First-principles data

Task: estimate the r2SCAN+rVV10 result for the reaction O-H* + Hf(NO3)4 → O-Hf(NO3)3* + HNO3 at a full inhibitor layer of (dimethylamino)trimethylsilane (bound by SiMe3(NMe2) + H* → SiC3H9* + C2H7N; 2.5 per nm²) on amorphous HfO<sub>2</sub> surface bearing 6.7 OH groups per nm² (simulation cell cross-section 1.19 nm²) (remark: not checked against measurements; one patch of a glass that a learned potential made).
Answer: reaction energy (from the separated reactants to the separated products) -0.77 eV